Calculated properties

formula & system & method & remark & scandium-45 quadrupole coupling constant (QCC) [MHz] \\
\hline
m-HfO₂ & Ti_Hf–Sc_Hf, charge 0, spin 1/2, about C1 symmetry, nucleus: Sc with 7 O at 2.12 to 2.32 Å, part of the defect, 2.19 Å from the atom with the most spin & DD-PBE0 on HSE06 geometries & not checked against measurements; a lower, rearranged state exists & 15.0 \\